1. HfN (space group Fm-3m), F trapped at a vacancy of N, F next to 6 Hf: r2SCAN shortest F-Hf distance 2.43 Å, distance of F from the nearest ideal N site (a vacated one) 0.00 Å